Computed values

Crystal & Symmetry & Case & Theory & Remark & Result \\
\hline
TiTaCu$_2$Ge$_4$ & P4mm & - & hybrid DFT (HSE06) & - & N(E) within ~0.2 eV of E$_F$ 0.142 states/eV per atom \\
Ge$_2$MnSe$_4$ & R$\bar{3}$m & - & SOGGA & - & N(E) within ~0.2 eV of E$_F$ 0.423 states/eV per atom; spin polarization near E$_F$ 46.59 %; largest on-site spin moment 3.483 Bohr magnetons \\
Hf$_2$ZrCN$_2$ & I4mm & - & MS2 & - & N(E) within ~0.2 eV of E$_F$ 0.238 states/eV per atom \\
V$_2$Ni$_2$PtPd & Pmm2 & biaxially strained by -1.5% in the (100) plane, cell otherwise fixed & DFT (LDA) & - & N(E) within ~0.2 eV of E$_F$ 0.834 states/eV per atom \\
HfTaAg & P4/nmm & - & DFT (PBEsol) & - & N(E) within ~0.2 eV of E$_F$ 0.834 states/eV per atom; G$_{Hill}$ 62.40 GPa; Young's modulus E in the Hill approximation 164.6 GPa; elastic modulus C$_{11}$ 207.1 GPa; elastic modulus C$_{12}$ 121.5 GPa; elastic modulus C$_{13}$ 126.3 GPa \\
CrFeCoSn & F$\bar{4}$3m & - & MS2 & doubtful: the cells may be in different spin or electronic states, so their differences needn't come from the stated change & N(E) within ~0.2 eV of E$_F$ 1.099 states/eV per atom; mean magnitude of the group velocity on the Fermi surface 2.642 10⁵ m/s; spin polarization near E$_F$ -36.09 %; largest on-site spin moment 3.060 Bohr magnetons \\
LaAuAl$_5$ & P4/mmm & - & LDA (VWN)+SOC & - & N(E) within ~0.2 eV of E$_F$ 0.337 states/eV per atom \\
BaLaRu$_2$Ge$_2$ & P4mm & - & DFT (r2SCAN) & - & N(E) within ~0.2 eV of E$_F$ 0.636 states/eV per atom; direction-averaged ω$_p$ 2.336 eV; Drude ħω_p (ab-plane component) 2.310 eV; c-axis Drude plasma frequency 2.387 eV; ρ × λ (directional average) 27.52 10⁻¹⁶ Ω m²; in-plane ρλ product 28.88 10⁻¹⁶ Ω m² \\
TiRuPtAl & F-43m & - & r2SCAN+SOC & - & N(E) within ~0.2 eV of E$_F$ 0.824 states/eV per atom \\
HfGeN$_2$O & I4mm & at the lattice parameters of HfZrN$_2$O & DFT (PBEsol) & - & N(E) within ~0.2 eV of E$_F$ 0.068 states/eV per atom \\
MgScHf & P3m1 & - & hybrid DFT (HSE06) & - & N(E) within ~0.2 eV of E$_F$ 0.575 states/eV per atom; mean magnitude of the group velocity on the Fermi surface 2.520 10⁵ m/s; G$_{Hill}$ 43.81 GPa; Young's modulus E in the Hill approximation 106.6 GPa; elastic modulus C$_{11}$ 136.7 GPa; elastic modulus C$_{12}$ 40.78 GPa \\
TiRh$_2$Li & P4/mmm & - & r2SCAN+rVV10 & - & N(E) within ~0.2 eV of E$_F$ 0.395 states/eV per atom; mean magnitude of the group velocity on the Fermi surface 5.948 10⁵ m/s \\
Ta$_2$W$_2$Mo & I4mm & - & MS-B86bl & - & N(E) within ~0.2 eV of E$_F$ 0.502 states/eV per atom \\
SmIrPt & Imma & - & DFT (PBEsol) & - & N(E) within ~0.2 eV of E$_F$ 3.707 states/eV per atom; spin polarization near E$_F$ 88.52 %; largest on-site spin moment 5.545 Bohr magnetons \\
titanium(IV) selenide & P6$_3$mc & under biaxial strain of +1.6% in the (0001) plane & DFT (LDA) & - & N(E) within ~0.2 eV of E$_F$ 0.367 states/eV per atom; strain energy 3.188 meV/atom; average in-plane stress (tensile positive) 1.982 GPa \\
TaPd$_2$In & P4/mmm & - & r2SCAN+rVV10 & - & N(E) within ~0.2 eV of E$_F$ 0.631 states/eV per atom; mean magnitude of the group velocity on the Fermi surface 5.111 10⁵ m/s \\